Calculated properties

- aluminum at the symmetric [-111] tilt boundary Σ7 (321) of fcc rhodium, segregant areal density 1.23 nm^-2: PBEsol (remark: the same calculation in r2SCAN missed its lab check) solute segregation energy from its most stable site in bulk Rh to the most favourable segregation site (negative for exothermic segregation) -0.19 eV